Simulation summary

Calculations on the (11-20) surface of UB2 (P6/mmm) (10.7 Å film) with PET-OMat-S (machine-learned potential) yield a surface formation energy of 2.56 J/m².

With HSE06, we obtain for BaBiSbZn (I4/mmm) (remark: doubtful: it includes the strain energy of another functional's geometry) a ΔEf of -0.69 eV atom⁻¹.

With PBEsol, we obtain for Ba2CaMoO6 (C2/m) a length of lattice vector a of 10.18 Å, a b of 5.875 Å and a cell parameter along the c axis of 5.928 Å.

With r2SCAN, we obtain for Pb8S3Se3Te2 (P2/m) (remark: doubtful: the cell and its end members may not have kept one structure) a ΔE_mix vs. P2/m Pb8Se3Te5 and P2/m Pb8Se3S5 of 34.21 meV atom⁻¹.

With r2SCAN, we obtain for In_Ag (site 3 of 3) in Ag2Cu (C2/m) (1 in 24) a length of lattice vector a of 4.088 Å, a b of 4.112 Å, a cell parameter along the c axis of 16.68 Å, an average bond length at the dopant site (12 nearest neighbors) of 2.931 Å and a per-atom volume change ΔV/V0 of 0.703 %.

With r2SCAN, we obtain for Cl_S in GaIrS (Pmn21) (1 in 8) a length of lattice vector a of 2.951 Å, a b of 5.454 Å, a cell parameter along the c axis of 6.157 Å, an average bond length at the dopant site (4 nearest neighbors) of 2.539 Å and a per-atom volume change ΔV/V0 of 1.332 %.

With r2SCAN, we obtain for Au2NSr4 (I4/mmm) a length of lattice vector a of 5.107 Å, a cell parameter along the c axis of 15.82 Å, a volumetric mass density of 6.103 g/cm^3, a mean nearest-neighbour distance of 2.751 Å and a shortest interatomic distance d_min of 2.553 Å.

With HISS, we obtain for a neutral Ge vacancy in Co3Ga2Ge (Cmmm) (24-atom cell) (remark: doubtful) a net magnetic moment of the simulation cell (spin only) of 15.56 μB.

With HSE06, we obtain for PtRh(110) (I41/amd) (8.2 Å film) (remark: doubtful: it includes the strain energy of another functional's geometry) a surface formation energy of 2.32 J/m².

With PBEsol, we obtain for Ga substituting for Zn in Sr2Ag3Zn (Fmmm) (1 in 6) a density of states within about 0.4 eV of the Fermi energy of 0.528 states/eV per atom.

Calculations on HI2K(100) (I4/mcm) (11.8 Å film) with PBEsol yield a VBM depth below vacuum of 6.29 eV.

Calculations on ScVO4 (Cmcm) with PBEsol yield an energy at which optical absorption first reaches 10 per micrometre of 3.608 eV, a reflectance R at λ = 589 nm of 17.43 %, a refractive index at 589 nm of 2.434, a 589 nm extinction coefficient of 0.000, a refractive index at 193 nm of 2.072 and a 193 nm extinction coefficient of 1.399.

With BEEF-vdW, we obtain for a neutral vanadium-on-Fe antisite (site 1 of 3) in Fe3Pt3V2 (Pmmm) (32-atom cell, from the pure elements) (remark: doubtful: it includes the strain energy of another functional's geometry) an E_form of 0.49 eV.

Calculations on the (10-10) surface of Zr3Ti3SiAs2 (P-62m) (17.9 Å film) with PBEsol yield a density of states within about 0.2 eV of the Fermi energy of 0.703 states/eV per atom.

Calculations on Cs_Ba in cubic perovskite BaMoO3 (Pm-3m) (1 in 8) with r2SCAN+SOC yield a density of states within about 0.4 eV of the Fermi energy of 0.374 states/eV per atom.

Calculations on v_S[0] (site 2 of 3) in Pt2S3Se5Ti2 (Pm) (24-atom cell) with LDA yield a density of states within about 0.4 eV of the Fermi energy of 0.377 states/eV per atom.

Calculations on Ge6S3SeSn2Te4 (Pm) with PBEsol (remark: doubtful: the gap is so narrow that the bands may be inverted) yield an electron effective mass of 0.16 m_e.

Calculations on Hf_Sc (site 1 of 2) in N3Sc2Y (Pmmn) (1 in 8) with LDA (remark: doubtful: it includes the strain energy of another functional's geometry) yield a ΔE_sub of -0.77 eV.

With PBEsol, we obtain for Bi_Te in Ag5O4PTe (P4/nmm) (1 in 4) a ΔE_sub of 0.70 eV.

With HSE12s, we obtain for CaFeGe2Mn(100) (I-4m2) (7.7 Å film) (remark: doubtful: it includes the strain energy of another functional's geometry) a surface formation energy of 1.31 J/m².

Calculations on the (100) surface of MgTaRh2 (I4/mmm) (8.4 Å film) with HSE06 yield a computed electronic band gap of 0.00 eV.

Calculations on C2InSnTi4(11-20) (P-6m2) (4.7 Å film) with PBEsol yield an E_vac − EF of 3.72 eV.

Calculations on La substituting for V in VRh3 (Pm-3m) (1 in 8) with r2SCAN yield a density of states within about 0.4 eV of the Fermi energy of 0.714 states/eV per atom.

Calculations on Cl2HgI2In2Pb (Cm) with optPBE-vdW yield a computed electronic band gap of 1.54 eV.

Calculations on In_Al[0] (site 2 of 2) in Al2Ga3In3P8 (Pm) (32-atom cell) with HSE06 yield a computed largest gap near EF of 1.861 eV and a computed gap between the highest occupied and lowest unoccupied levels of 1.861 eV.

With LDA, we obtain for Bi_Sn (site 1 of 2) in a sheet of Se4Sn3 (1 in 12) (remark: doubtful: the cells may differ in a second way, such as a distortion that only some of them made, so their differences needn't come from the stated change) an E_vac − EF of 5.39 eV.

Calculations on N_O in GaLa3O (R-3m) (1 in 7) with r2SCAN yield a ΔE_sub of 2.63 eV.

With PBEsol, we obtain for Mo3NbW2(010) (Cmmm) (19.0 Å film) a density of states within about 0.2 eV of the Fermi energy of 0.816 states/eV per atom.

Calculations on BaInSb(100) (Pnma) (8.2 Å film) with r2SCAN yield a surface formation energy of 0.68 J/m².

Calculations on NbSe4Y (I41/a) with TM yield an electron effective mass of 1.10 m_e.

Calculations on Tl_Ga in AlGa2La4 (R-3m) (1 in 8) with r2SCAN yield a ΔE_sub of 0.23 eV.

With PBEsol, we obtain for AlHfRh (Pnma) a density of states within about 0.4 eV of the Fermi energy of 0.504 states/eV per atom.